Computed values

DFT (PBEsol) run on monoclinic MgPb₅SSe₅ (space group P2/m), +4.5% biaxial strain in the (001) plane, other dimensions held (remark: without LO-TO splitting) finished: highest zone-center phonon = 191 cm⁻¹
PET-MAD-S 1.6 (machine-learned potential) run on rhombohedral Ga₃AlBN₅ (space group R3m) (remark: without LO-TO splitting) finished: highest zone-center phonon = 1127 cm⁻¹